DFT results

Ga6Se3TeS2, freestanding sheet by MACE-MPA-0+D3(BJ) (machine-learned potential) (remark: doubtful: the cell and its end members may not have kept one structure) -> ΔE_mix vs. isostructural 2D Ga2SeS and 2D Ga2SeTe -7.604 meV per atom